{"compound": "product complex of the vapor-phase ligand redistribution SiF₃CH₃ + Al(CH₃)₃ → SiF₂(CH₃)₂ + Al(CH₃)₂F", "system": "total electron spin 0", "method": "ωB97X-D3(BJ)", "Al-F distance (bond that the reaction forms) [Å]": 1.70, "Al-F Mayer bond order (bond that the reaction forms)": 0.92}
{"compound": "the reactant complex of the gas-phase protolysis AlF2I + HI → AlFI2 + HF", "system": "singlet", "method": "ωB97X-D3(BJ)", "Al-F distance (bond that the reaction breaks) [Å]": 1.65, "Al-F Mayer bond order (bond that the reaction breaks)": 1.10, "H-I distance (bond that the reaction breaks) [Å]": 1.61, "H-I Mayer bond order (bond that the reaction breaks)": 0.96, "Al-I distance (bond that the reaction forms) [Å]": 2.76, "Al-I Mayer bond order (bond that the reaction forms)": 0.44}